In-Zn-O in the amorphous phase (In:Zn at. ratio 5:1), O atom (bonded to 2 In and 2 Zn; 2.80 Å from the defect) at interstitial H (charge -1; as H on metal; nearest metals In at 1.9 Å, In at 1.9 Å, In at 3.2 Å, In at 3.2 Å and In at 3.5 Å) / LAK on r2SCAN geometries (remark: such values missed their lab check; a learned potential made the glass; usually not the lowest form at this charge; includes a lasting rearrangement of the glass) / quadrupole coupling C_Q of ¹⁷O: -1.82 MHz
Ga-Zn-O in the amorphous phase (Ga:Zn at. ratio 1:1), O atom (bonded to 1 Ga and 3 Zn; to 4 Zn without the defect; 2.68 Å from the defect) at an O vacancy with one H 2.2 Å away (charge -1; as H on metal; the missing O was bonded to 1 Ga and 3 Zn; the metals nearest to the vacant site are Ga at 1.5 Å, Zn at 1.7 Å, Zn at 1.8 Å, Zn at 2.0 Å and Ga at 3.3 Å) / r2SCAN (remark: such values missed their lab check; a learned potential made the glass; metals trap two of the electrons) / quadrupole coupling C_Q of ¹⁷O: 1.69 MHz / field-gradient asymmetry η: 0.08
Ga-Zn-O in the amorphous phase (Ga:Zn at. ratio 5:1), O atom (bonded to 3 Ga; 3.27 Å from the defect) at an O vacancy holding one H (charge -1; as H on metal; the missing O was bonded to 2 Ga and 2 Zn; nearest metals Zn at 1.6 Å, Ga at 1.8 Å, Ga at 2.1 Å, Zn at 2.2 Å and Ga at 3.2 Å) / r2SCAN (remark: such values missed their lab check; a learned potential made the glass; metals trap two of the electrons) / quadrupole coupling C_Q of ¹⁷O: -5.54 MHz / field-gradient asymmetry η: 0.73
In-Zn-O in the amorphous phase (In:Zn at. ratio 1:2), O atom (bonded to 2 In and 2 Zn; to 2 In and 3 Zn without the defect; 3.20 Å from the defect) at an O vacancy holding one H (charge +1; as H on metal; the missing O was bonded to 2 In and 2 Zn; nearest metals Zn at 1.9 Å, In at 2.0 Å, Zn at 2.3 Å, In at 2.4 Å and Zn at 3.3 Å) / LAK on r2SCAN geometries (remark: such values missed their lab check; a learned potential made the glass) / quadrupole coupling C_Q of ¹⁷O: 2.71 MHz